Task: estimate the GGA-PBEsol result for Si on the In site (next to 4 N) in In4N3As (space group Cm) (1 of 16 replaced) (remark: doubtful: this method may have relaxed the cell to another structure than the given one).
Answer: density of states within about 0.4 eV of the Fermi energy 0.177 states/eV per atom

Task: estimate the GGA-PBEsol result for La on the Sr site in NbVSr2O6 (space group C2/m) (1 of 6 replaced).
Answer: density of states within about 0.4 eV of the Fermi energy 0.352 states/eV per atom, spin polarisation in the vicinity of the Fermi level 43.60 %, cell spin magnetic moment 4.77 Bohr magnetons and maximum local spin moment 1.160 Bohr magnetons

Task: estimate the GGA-PBEsol result for a neutral vacancy on the As sublattice in Cr2SrAs2 (space group I4/mmm) (25 atoms/cell) (remark: not the ground state; doubtful).
Answer: density of states within about 0.4 eV of the Fermi energy 0.814 states/eV per atom, spin polarisation in the vicinity of the Fermi level 6.93 %, cell spin magnetic moment 12.86 Bohr magnetons and maximum local spin moment 2.653 Bohr magnetons

Q: What does AM05+U give for CoPdO2 delafossite?
A: The density of states within about 0.4 eV of the Fermi energy is 0.209 states/eV per atom.